| Formula | Space group | System | Theory | Result |
|---|---|---|---|---|
| Ba₂Lu₂O₅ | No. 123 | at 20 GPa | DFT-HSE06 | calculated E_g (direct) 3.755 eV; modulus of rigidity (Hill average) 52.94 GPa; Young's modulus (Voigt–Reuss–Hill average) 144.3 GPa; elastic tensor component C11 297.6 GPa; elastic tensor component C12 224.9 GPa; elastic tensor component C13 117.1 GPa |
| Ge4Se3Te | - | sheet | HSEsol | calculated E_g (direct) 1.112 eV; reciprocal of the direction-averaged inverse hole effective mass 0.099 m_0 |